harmonic transition-state theory on r2SCAN+rVV10//rev-vdW-DF2 predicts that the reaction Ru(acac)2(CO)2* → Ru(CH3C(O)CHC(CH2)O)(acac)(CO)2* + H* on Ru(10-15) precovered with 4.1 CH3 per nm² (1.69 nm² cell, acac: acetylacetonate) (remark: the same calculation in rev-vdW-DF2 missed its lab check on clean surfaces' barriers; any barrier to entering the layer is left out; may be too fast, as any rise to the separated fragments isn't counted) has a log10(reaction probability per collision from the gas) at 300 °C, site blocking by the layer ignored of 0.0.
harmonic transition-state theory on r2SCAN+rVV10//rev-vdW-DF2 predicts that *Si2H6 → *SiH3SiH2 + *H on Mo(321) predosed with iodine to 6.3 atoms nm⁻² (1.11 nm² cell) (remark: the same calculation in rev-vdW-DF2 missed its lab check on clean surfaces' barriers; the layer rearranges into a higher form than its reference, and a lower one may exist; the saddle is mainly another motion than the bond's breaking) has a log10(reaction probability per collision from the gas) at 300 °C, site blocking by the layer ignored of 0.0.